First-principles data

We ran BEEF-vdW on Al$_5$GaSi$_6$P$_6$ (Cm) and found that its formation enthalpy is -0.36 eV atom⁻¹. When a Pb substitutional on vanadium (Pb$_\text{V}$) in scheelite-type ScVO$_4$ (with 25% lead) is calculated with r2SCAN, the a-axis length is 4.968 Å, the lattice parameter c is 10.63 Å, the mean distance between the dopant and its 4 nearest neighbours is 2.057 Å and the ΔV$_{atom}$/V$_{atom}$ is 4.939 %. When a neutral vacant Ge site (Va$_\text{Ge}$) in ordered Ge$_{0.125}$Si$_{0.875}$ (Pmn2$_1$) (Si-rich limit, 32-atom supercell) is calculated with LDA (remark: doubtful: it includes the strain energy of another functional's geometry), the formation energy E$_f$ is 3.13 eV. We ran mBEEF on the (100) Sr$_3$AsSb surface (Pmmn) (4.7 Å thick layer) (remark: doubtful: it includes the strain energy of another functional's geometry) and found that its γ$_{surf}$ is 0.63 J m⁻². When a neutral vacant In site (Va$_\text{In}$) (site 1 of 2) in ordered In$_{0.4}$Ga$_{0.6}$P$_{0.2}$Sb$_{0.8}$ (Cm) (30-atom host supercell, chemical potentials taken from the elemental phases) is calculated with vdW-DF-cx (remark: doubtful: it includes the strain energy of another functional's geometry), the formation energy E$_f$ is 1.12 eV. When the (001) CuCo$_2$As$_2$O$_8$ surface (P-1) (18.7 Å thick layer) is calculated with HSE06, the total magnetic moment per atom is 0.54 Bohr magnetons per atom. We ran SevenNet-l3i5 (machine-learned potential) on an Au substitutional on Pd (Au$_\text{Pd}$) in Cu3Au-type Pd$_3$Sn (1/24 substitution) and found that its ΔE$_{sub}$ is 0.39 eV. We ran PBEsol on an Au substitutional on Ag (Au$_\text{Ag}$) (next to 3 In and 6 Sr) in SrAgIn (P31m) (1/9 substitution) and found that its ΔE$_{sub}$ is -0.85 eV. When an ultrathin sheet of CrPO$_5$ (P4/n) (2L) is calculated with r2SCAN, the total magnetic moment per atom is 0.14 Bohr magnetons per atom. When Cs substituting for Rb (10-fold site) in Rb5CoTeO2 (P4/mmm) (1 in 20) is calculated with r2SCAN, the total spin moment per cell is 8 Bohr magnetons and the highest spin magnetic moment among all atomic sites is 1.768 Bohr magnetons. When the (010) Au$_3$In$_5$Sb surface (Imm2) (20.9 Å thick layer) is calculated with HSE06 (remark: doubtful: it includes the strain energy of another functional's geometry), the γ$_{surf}$ is 0.60 J m⁻². When the (010) surface of Mn2Fe3Al3 (Immm) (5.9 Å film) is calculated with PBEsol+DMFT, the highest long-lived on-site d-electron moment in the paramagnetic (PM) phase is 1.656 Bohr magnetons, the largest instantaneous d-shell moment m$_{inst}$ is 2.559 Bohr magnetons and the quasiparticle mass enhancement 1/Z is 2.711. We ran r2SCAN on a neutral vacant Sn site (Va$_\text{Sn}$) in CsSnF$_2$Br (Cm) (35-atom host supercell, chemical potentials taken from the elemental phases) (remark: doubtful: it includes the strain energy of another functional's geometry) and found that its formation energy E$_f$ is 0.48 eV. We ran r2SCAN on Au substituting for Ag in SrScAg2 (P4/mmm) (1 in 16) and found that its near-Fermi-level density of states (DOS, window half-width ≈ 0.4 eV) is 0.759 states/eV per atom. We ran PBEsol on an In substitutional on Ge (In$_\text{Ge}$) (site 4 of 5) in ordered Sn$_{0.1}$Ge$_{0.9}$ (Cm) (1/27 substitution) and found that its ΔE$_{sub}$ is 0.52 eV. We ran LDA on the (001) surface of Ti2NbSi6 (C222) (6.6 Å film) and found that its near-Fermi-level density of states (DOS, window half-width ≈ 0.2 eV) is 1.000 states/eV per atom. When Pb$_4$Cd$_3$Te$_3$Se$_4$ (Cm) is calculated with SevenNet-l3i5 (machine-learned potential), the maximum phonon frequency at Γ (simulation cell) is 157.8 cm^-1. We ran PBEsol on a neutral Zn vacancy (8-fold site) in Ca2AgZn5 (P21/m) (32-atom cell, from the pure elements) and found that its formation energy E$_f$ is 1.12 eV. We ran PBEsol on Ag$_2$InAsSe$_4$ (Aem2) (remark: doubtful) and found that its electron effective mass m* is 0.31 m0. We ran PBEsol on ordered Mg$_{0.75}$Hg$_{0.25}$Te$_{0.75}$Se$_{0.25}$ (R3m) and found that its hole eff. mass (directional harmonic avg.) is 0.279 m0, its Hill shear modulus is 12.66 GPa, its VRH-averaged elastic modulus E is 34.18 GPa, its maximum phonon frequency at Γ (simulation cell) is 284.6 cm^-1, its energy relative to the composition-weighted average of Mg$_3$HgTe$_4$ and Mg$_3$HgSe$_4$ in their P-43m forms is 8.289 meV per atom and its polycrystalline Poisson's ratio ν (Hill average) is 0.350. When Be substituting for Sn in LiNbO3-type ZnSnO3 (R3c) (1 in 8) is calculated with PBEsol, the total spin moment per cell is 1.997 Bohr magnetons and the highest spin magnetic moment among all atomic sites is 0.243 Bohr magnetons. When Zr$_3$N$_2$ (Immm) is calculated with r2SCAN+SOC, the near-Fermi-level density of states (DOS, window half-width ≈ 0.4 eV) is 0.423 states/eV per atom. We ran WC on a neutral vacant Co site (Va$_\text{Co}$) in Co$_2$WSi$_3$ (P-4m2) (24-atom host supercell, chemical potentials taken from the elemental phases) (remark: doubtful: it includes the strain energy of another functional's geometry) and found that its formation energy E$_f$ is 3.63 eV. When ordered InAs$_{0.5}$Sb$_{0.5}$ (I-42d) is calculated with HSE06, the formation enthalpy is -0.29 eV atom⁻¹.